Simulation summary

Calculations on Mg_Al-Cu_i in α-Al2O3 (charge +1, spin 1/2, about C1 symmetry, nucleus: O with 3 Al at 1.86 to 2.04 Å, 1 Cu at 1.95 Å and 1 Mg at 2.08 Å, 1.95 Å from the atom with the most spin) with hybrid DFT (HSE06) yield an integrated p spin density inside the atomic PAW sphere of 0.062 electrons. Calculations on Al_Si-P_Si in zircon-type HfSiO4 (charge -1, spin 1/2, about C1 symmetry, nucleus: O with 1 P at 1.69 Å and 2 Hf at 2.11 to 2.17 Å, 1.69 Å from the atom with the most spin) with hybrid DFT (HSE06) (remark: this charge is never the stable one) yield an integrated p spin density inside the atomic PAW sphere of 0.124 electrons. Calculations on Ge_Ga-Mg_Ga in β-Ga2O3 in C2/m, monoclinic (charge +1, spin 1/2, on the Ga site with 4 O at a mean 1.84 Å and the Ga site with 6 O at a mean 2.00 Å, about C1 symmetry, nucleus: O with 3 Ga at 1.91 to 2.04 Å, 2.34 Å from the atom with the most spin) with hybrid DFT (HSE06) yield an integrated p spin density inside the atomic PAW sphere of 0.328 electrons. Calculations on Al on Hf's site next to interstitial Cu in monoclinic HfO2 in P21/c (charge +1, spin 1/2, about C1 symmetry, nucleus: O with 1 Cu at 1.95 Å and 3 Hf at 2.14 to 2.23 Å, 1.95 Å from the atom with the most spin) with hybrid DFT (HSE06) yield an integrated p spin density inside the atomic PAW sphere of 0.070 electrons.